Simulation summary

Formula & Space group & Case & Theory & Calculated electronic band gap [eV] \\
\hline
InAlPSb & P21/m & - & TASK & 0.00 \\
PtCu2 & I41/amd & (001) surface, 16.7 Å film & DFT-HSE06 & 0.00 \\